Calculated properties

At the PBEsol level, a (010) slab of Pt5Cu7 [C2/m, No. 12] (thickness t = 4.0 Å) shows a density of states within about 0.2 eV of the Fermi level of 0.977 states/eV per atom.
At the r2SCAN level, a (100) slab of Ti4CrGa3 [I4/mmm, No. 139] (thickness t = 4.3 Å) shows a density of states within about 0.2 eV of the Fermi level of 1.147 states/eV per atom.
At the HSE06 level, a (11-20) slab of Ag3Al [P-6m2, No. 187] (thickness t = 4.3 Å) (remark: doubtful) shows a density of states within about 0.2 eV of the Fermi level of 0.462 states/eV per atom.
According to HSE12s, a (110) film of Mn2CoZn (approx. thickness 8 Å, Hg instead of the outermost Zn) has a density of states within about 0.2 eV of the Fermi level of 0.320 states/eV per atom, a spin polarisation near the Fermi level of -5.08 % and a largest spin moment on one atom of 4.299 μB.
According to PBEsol+SOC, a (010) slab of Sc3Mn2PdGe3 [Amm2, No. 38] (thickness t = 5.6 Å) (remark: not the ground state) has a density of states within about 0.2 eV of the Fermi level of 0.912 states/eV per atom, a largest spin moment on one atom of 3.200 μB and a largest orbital moment on one atom, in size of 0.021 μB.
At the HSEsol level, a (110) slab of La2IrPd [P4/mmm, No. 123] (thickness t = 7.6 Å) shows a density of states within about 0.2 eV of the Fermi level of 0.482 states/eV per atom.
According to r2SCAN+SOC, Ti2Sn [I4/mmm, No. 139] has a density of states within about 0.2 eV of the Fermi level of 1.070 states/eV per atom and a mean Fermi velocity of 1.849 10⁵ m/s.
According to PBEsol, a (110) slab of Heusler Ni2MnSn [Fm-3m, No. 225] (thickness t = 4.2 Å) has a density of states within about 0.2 eV of the Fermi level of 0.788 states/eV per atom, a spin polarisation near the Fermi level of -18.49 % and a largest spin moment on one atom of 3.691 μB.
According to PBEsol, a (101) slab of Mg5Sc4 [I4/mmm, No. 139] (thickness t = 8.4 Å) has a density of states within about 0.2 eV of the Fermi level of 1.637 states/eV per atom.
At the r2SCAN level, a (100) slab of ZrTaSi [P4/nmm, No. 129] (thickness t = 5.7 Å) shows a density of states within about 0.2 eV of the Fermi level of 1.005 states/eV per atom.
At the HSE06 level, the (100) surface of Pt2Pd8Bi [C2/m] (6.9 Å film) shows a density of states within about 0.2 eV of the Fermi level of 0.592 states/eV per atom.
At the HSE12s level, a (0001) slab of BaPb3 [R-3m, No. 166] (thickness t = 14.3 Å) (remark: doubtful) shows a density of states within about 0.2 eV of the Fermi level of 0.448 states/eV per atom.
At the r2SCAN level, a (110) slab of Y8FeGa2 [C2/m, No. 12] (thickness t = 14.3 Å) shows a density of states within about 0.2 eV of the Fermi level of 1.010 states/eV per atom.
According to LDA, a (010) film of Hf2S3 (approximately 11 Å thick) has a density of states within about 0.2 eV of the Fermi level of 0.423 states/eV per atom.
At the PBEsol level, a (10-10) slab of Hf3Co2Au3 [P-62m, No. 189] (thickness t = 18.0 Å) shows a density of states within about 0.2 eV of the Fermi level of 0.619 states/eV per atom.
At the r2SCAN+SOC level, a (100) slab of Nb2Se [C2/m, No. 12] (thickness t = 13.9 Å) shows a density of states within about 0.2 eV of the Fermi level of 0.465 states/eV per atom.
At the r2SCAN level, Cr2Ta2C3 [C2/m, No. 12] shows a density of states within about 0.2 eV of the Fermi level of 0.475 states/eV per atom.
At the r2SCAN level, a (100) slab of SrSnS2F [P4/nmm, No. 129] (thickness t = 5.8 Å) shows a density of states within about 0.2 eV of the Fermi level of 0.333 states/eV per atom.
At the r2SCAN level, the (010) surface of ZrPtGe [Pnma] (5.9 Å film) shows a density of states within about 0.2 eV of the Fermi level of 0.719 states/eV per atom.
At the r2SCAN level, a (010) film of Ni2SnSb (about 10 Å thick (on the ordered crystal's own axes), with Ge for the outermost Sn) shows a density of states within about 0.2 eV of the Fermi level of 0.517 states/eV per atom.
At the HSE06 level, TaWMo4Al2 [R-3m, No. 166] shows a density of states within about 0.2 eV of the Fermi level of 0.699 states/eV per atom.
According to TASK, the (11-20) surface of NaFeH3 [P63/mmc] (10.0 Å film) has a density of states within about 0.2 eV of the Fermi level of 0.263 states/eV per atom, a spin polarisation near the Fermi level of -62.46 % and a largest spin moment on one atom of 2.381 μB.
At the HSE06 level, a (110) slab of TaWMo2 [P4/mmm, No. 123] (thickness t = 4.5 Å) shows a density of states within about 0.2 eV of the Fermi level of 0.857 states/eV per atom.
At the PBEsol level, the (100) surface of Ir3CuZn4 [I4/mmm] (6.3 Å film) (remark: doubtful) shows a density of states within about 0.2 eV of the Fermi level of 0.565 states/eV per atom.